## m-HfO₂, W_Hf–Si_Hf complex, net spin 1 μB at charge -1 and 2 μB at charge -2, in a metastable form at charge -1
r2SCAN meta-GGA results
remark: may be a broken-symmetry spin state; this method missed its lab check
trap level Et − Ev (2-/-): 4.11 eV
trap depth Ec − Et (2-/-): 0.48 eV

## alpha-quartz SiO₂, Hᵢ–P_Si complex, net spin 1 μB at charge +1 and 0 μB at charge 0, in a metastable form at charge 0
DD-r²SCAN results
remark: it has rearranged away from the named sites; one charge is never the lowest (negative U)
trap level Et − Ev (0/+): 4.56 eV
donor ionization energy (0/+): 6.02 eV

## ordered In₀.₅Al₀.₅P (P-4m2, tetragonal), Mn_In
HSE06 hybrid DFT results
remark: less sure for a partly filled d or f shell; this method missed its lab check
acceptor ionization energy (-/0): 0.43 eV
trap depth Ec − Et (-/0): 1.83 eV

## 4H-SiC, O_C–Ge_Si complex, in its lowest form at each charge
r2SCAN meta-GGA results
remark: its two charges lie on unlike sites or axes; not checked against measurements
trap level Et − Ev (0/+): 1.78 eV
linear pressure coefficient of ε(+1/0) − E_VBM: 9 meV/GPa
pressure coefficient of the (+1/0) transition level relative to the conduction band, as depth below the CBM: -7 meV/GPa

## ordered AlSb₀.₅As₀.₅ (P-4m2, tetragonal), Cuᵢ, an ordered alloy
HSE06 + a hydrogenic model with r²SCAN's band mass results
remark: a lower state may be missing; spin-orbit coupling matters here, and is left out; less sure for a partly filled d or f shell; this method missed its lab check
trap level Et − Ev (0/+): 1.32 eV
donor ionization energy (0/+): 0.02 eV

## InAl7N8 (Cm), Re on In's site, an ordered alloy
r²SCAN with HSE06 band edges results
remark: spin-orbit coupling matters here, and is left out; less sure for a partly filled d or f shell; an unsure finite-size correction; the host's gap may be too narrow
trap level Et − Ev (2+/3+): 0.69 eV
trap depth Ec − Et (2+/3+): 3.84 eV

## alpha-Al₂O₃, Rhᵢ, in its lowest form at each charge
HSE06 hybrid DFT results
remark: not checked against measurements
trap level Et − Ev (+/2+): 3.94 eV
linear pressure coefficient of ε(+2/+1) − E_VBM: 1 meV/GPa
pressure coefficient of the (+2/+1) transition level relative to the conduction band, as depth below the CBM: 50 meV/GPa

## Ta₃N₅ (Cmcm, orthorhombic), B_N, on the 4c site with 4 Ta neighbours at a mean 2.14 Å
DD-RSH-CAM results
trap level Et − Ev (2+/4+): 2.00 eV
trap depth Ec − Et (2+/4+): 0.31 eV

## ordered Ga₀.₈₇₅Al₀.₁₂₅As (F-43m, cubic), Cd_Al, an ordered alloy
r²SCAN with HSE06 band edges + a hydrogenic model with r²SCAN's band mass results
remark: spin-orbit coupling matters here, and is left out; this method missed its lab check
acceptor ionization energy (-/0): 0.04 eV
trap depth Ec − Et (-/0): 1.45 eV

## diamond cubic Si, Bi_Si–Au_Si complex, net spin 0 μB at charge 0 and 1 μB at charge -1
DD-r²SCAN results
remark: the spin is unsure
acceptor ionization energy (-/0): 0.69 eV
trap depth Ec − Et (-/0): 0.46 eV

## rhombohedral LaAlO3 (R-3c), Zr on La's site
HSE06 hybrid DFT results
remark: less sure for a partly filled d or f shell; r2SCAN misplaces the host's 4f levels; the host's gap may be too narrow; this method missed its lab check
trap level Et − Ev (0/+): 4.48 eV
donor ionization energy (0/+): 1.00 eV

## Si2N2O (Cmc21), Sb on Si's site, net spin 1 μB at charge -2 and 0 μB at charge -3, in a metastable form at charge -2
r2SCAN meta-GGA results
remark: one charge is never the lowest (negative U); the same atoms are lower as another defect; this method missed its lab check
trap level Et − Ev (3-/2-): 4.57 eV
trap depth Ec − Et (3-/2-): 1.05 eV